Calculated properties

r2SCAN predicts that Ni2PdSc3 (P4/mmm, No. 123) has an out-of-plane (c-axis) ρλ product of 8.609 10⁻¹⁶ Ω m².
PBEsol predicts that CuNa2O2Rb (Pnnm, No. 58) has a cell volume per atom of 17.8 Å³/atom.
r2SCAN predicts that Li2Se3Si (Imm2, No. 44) has a cell volume per atom of 22.7 Å³/atom.
PET-MAD-S 1.6+D3(BJ) (machine-learned potential) gives Br2HfS2 (P-1, No. 2) a ΔEf of -1.51 eV atom⁻¹.
r2SCAN predicts that Ge4LuZr (Pm, No. 6) has an average distance from the Zr site to its 10 nearest neighbors of 2.908 angstrom.
PET-OMAD-S (machine-learned potential) gives ordered Ga0.5Al0.5N (R-3m, No. 166) (pressure: 3 GPa) a wavenumber of the lowest-lying optical phonon at the Brillouin zone centre (negative if imaginary) of 140.6 cm^-1, an average lattice thermal conductivity at 300 K of 13.75 W/(m K), a phonon thermal conductivity perpendicular to the c-axis at 300 K of 15.60 W/(m K), a lattice thermal conductivity parallel to c (300 K) of 10.04 W/(m K) and an orientation-averaged phonon thermal conductivity at 300 K for isotopically pure material of 13.82 W/(m K).
GW (G₀W₀@PBEsol) gives AlIn2N4Sc (R3m, No. 160) ((0001) biaxial strain, ε = +2%) a calculated direct gap Eg,dir of 2.375 eV.
GFN1-xTB (tight binding) gives ordered InAs0.8Sb0.2 (I-4m2, No. 119) a cell volume per atom of 29.4 Å³/atom.